{"compound": "VNi4Si3", "space_group": "#35", "method": "GGA-PBEsol", "density [g/cm³]": 6.833, "mean distance to the nearest neighbour [Å]": 2.373, "lattice constant a [Å]": 5.036, "lattice constant b [Å]": 7.309, "lattice constant c [Å]": 4.886, "mean distance from the V site to its 10 nearest neighbours [Å]": 2.531}
{"compound": "CmS2", "space_group": "Fm-3m", "method": "GGA-PBEsol", "density [g/cm³]": 7.834, "mean distance to the nearest neighbour [Å]": 2.777, "lattice constant a [Å]": 6.414, "mean distance from the S site to its 4 nearest neighbours [Å]": 2.777}
{"compound": "Mn2SiGe", "space_group": "#4", "method": "GGA-PBEsol", "density [g/cm³]": 7.398, "mean distance to the nearest neighbour [Å]": 2.305, "lattice constant a [Å]": 4.555, "lattice constant b [Å]": 4.554, "lattice constant c [Å]": 4.558, "β of the conventional cell [°]": 90.71}
{"compound": "CaRbSbBr6", "space_group": "#162", "method": "HSE", "density [g/cm³]": 3.360, "mean distance to the nearest neighbour [Å]": 2.909, "lattice constant a [Å]": 7.528, "lattice constant c [Å]": 14.63}
{"compound": "MoTa4Hf", "space_group": "#38", "method": "r²SCAN", "density [g/cm³]": 15.21, "mean distance to the nearest neighbour [Å]": 2.792, "lattice constant a [Å]": 4.716, "lattice constant b [Å]": 3.292, "lattice constant c [Å]": 14.04, "mean distance from the Hf site to its 8 nearest neighbours [Å]": 2.893}
{"compound": "SrRu2Pb2", "space_group": "I4/mmm", "method": "r²SCAN", "density [g/cm³]": 9.577, "mean distance to the nearest neighbour [Å]": 2.848, "lattice constant a [Å]": 4.655, "lattice constant c [Å]": 11.27, "mean distance from the Pb site to its 4 nearest neighbours [Å]": 2.651}
{"compound": "AgY2Mg", "space_group": "#11", "method": "r²SCAN", "density [g/cm³]": 4.932, "mean distance to the nearest neighbour [Å]": 3.061}
{"compound": "Al2Ag2NiRhTi2", "space_group": "#42", "method": "r²SCAN", "density [g/cm³]": 7.262, "mean distance to the nearest neighbour [Å]": 2.571, "lattice constant a [Å]": 8.640, "lattice constant b [Å]": 8.686, "lattice constant c [Å]": 12.85}
{"compound": "AuCs5AsP", "space_group": "#166", "system": "R-3m site ordering, fraction of unlike pairs = 100%", "method": "HSE", "density [g/cm³]": 5.055, "mean distance to the nearest neighbour [Å]": 3.235, "lattice constant a [Å]": 6.232, "lattice constant c [Å]": 56.68}
{"compound": "NiZr3Ge2Si2", "space_group": "#25", "method": "r²SCAN", "density [g/cm³]": 6.442, "mean distance to the nearest neighbour [Å]": 2.560, "lattice constant a [Å]": 3.810, "lattice constant b [Å]": 7.065, "lattice constant c [Å]": 5.111, "mean distance from the Zr site to its first shell of neighbours [Å]": 2.975}
{"compound": "Pd5Ni5Fe2", "space_group": "#47", "system": "Pmmm site ordering, fraction of unlike pairs = 33%", "method": "r²SCAN", "density [g/cm³]": 10.19, "mean distance to the nearest neighbour [Å]": 2.542, "lattice constant a [Å]": 3.758, "lattice constant b [Å]": 3.779, "lattice constant c [Å]": 10.75}
{"compound": "AgPd2PtMg4", "space_group": "#166", "method": "r²SCAN", "density [g/cm³]": 7.882, "mean distance to the nearest neighbour [Å]": 2.719, "lattice constant a [Å]": 4.499, "lattice constant c [Å]": 22.11, "mean distance from the Pt site to its 8 nearest neighbours [Å]": 2.723}
{"compound": "HfCu", "space_group": "#221", "method": "GGA-PBEsol", "density [g/cm³]": 12.36, "mean distance to the nearest neighbour [Å]": 2.764, "lattice constant a [Å]": 3.192, "mean distance from the Hf site to its 8 nearest neighbours [Å]": 2.764}
{"compound": "CuRu3La4", "space_group": "#25", "method": "r²SCAN", "density [g/cm³]": 8.015, "mean distance to the nearest neighbour [Å]": 2.493, "lattice constant a [Å]": 4.411, "lattice constant b [Å]": 4.579, "lattice constant c [Å]": 9.462, "mean distance from the Ru site to its first shell of neighbours [Å]": 2.989}
{"compound": "VMgO3", "space_group": "#148", "system": "↑↓↑↓ spin stacking of (10-10) planes", "method": "r²SCAN", "density [g/cm³]": 4.104, "mean distance to the nearest neighbour [Å]": 1.876}
{"compound": "GaS", "space_group": "P-3m1", "lab value": "GaS (P63/mmc): density 3.86 g/cm³ (298 K)", "method": "HSE06+D3", "density [g/cm³]": 3.873, "mean distance to the nearest neighbour [Å]": 2.327, "lattice constant a [Å]": 3.587, "lattice constant c [Å]": 7.833, "mean distance from the Ga site to its first shell of neighbours [Å]": 2.327}
{"compound": "Pd2Co2Hf3Si5", "space_group": "#25", "method": "r²SCAN", "density [g/cm³]": 8.531, "mean distance to the nearest neighbour [Å]": 2.408, "lattice constant a [Å]": 4.002, "lattice constant b [Å]": 8.080, "lattice constant c [Å]": 6.059, "mean distance from the Pd site to its 8 nearest neighbours [Å]": 2.616}
{"compound": "ZnPd2Ni5", "space_group": "#139", "method": "r²SCAN", "density [g/cm³]": 9.903, "mean distance to the nearest neighbour [Å]": 2.510, "lattice constant a [Å]": 3.698, "lattice constant c [Å]": 14.02, "mean distance from the Ni site to its 12 nearest neighbours [Å]": 2.561}
{"compound": "Gd3AsO7", "space_group": "#20", "method": "GGA-PBEsol", "density [g/cm³]": 7.787, "mean distance to the nearest neighbour [Å]": 2.027, "lattice constant a [Å]": 7.342, "lattice constant b [Å]": 10.40, "lattice constant c [Å]": 7.360, "mean distance from the As site to its 6 nearest neighbours [Å]": 1.878}
{"compound": "PdNiAg2Cs2Se4", "space_group": "#25", "method": "r²SCAN", "density [g/cm³]": 5.556, "mean distance to the nearest neighbour [Å]": 2.710, "lattice constant a [Å]": 3.647, "lattice constant b [Å]": 8.043, "lattice constant c [Å]": 9.807, "mean distance from the Ag site to its first shell of neighbours [Å]": 3.304}
{"compound": "Hf3C2", "space_group": "P-3m1", "method": "r²SCAN", "density [g/cm³]": 12.50, "mean distance to the nearest neighbour [Å]": 2.256, "lattice constant a [Å]": 3.293, "lattice constant c [Å]": 7.914, "mean distance from the Hf site to its first shell of neighbours [Å]": 2.290}
{"compound": "ZrBi2PbO6", "space_group": "#146", "method": "HSE", "density [g/cm³]": 8.400, "mean distance to the nearest neighbour [Å]": 2.170, "lattice constant a [Å]": 6.050, "lattice constant c [Å]": 15.20, "mean distance from the Pb site to its 6 nearest neighbours [Å]": 2.545}
{"compound": "Sn2Al2BaO8", "space_group": "#147", "method": "r²SCAN", "density [g/cm³]": 4.096, "mean distance to the nearest neighbour [Å]": 1.845, "lattice constant a [Å]": 5.602, "lattice constant c [Å]": 8.304, "mean distance from the Sn site to its 4 nearest neighbours [Å]": 1.946}
{"compound": "Ru6PtPd", "space_group": "Fm-3m", "method": "GGA-PBEsol", "density [g/cm³]": 13.82, "mean distance to the nearest neighbour [Å]": 2.682, "lattice constant a [Å]": 7.585, "mean distance from the Ru site to its 12 nearest neighbours [Å]": 2.682}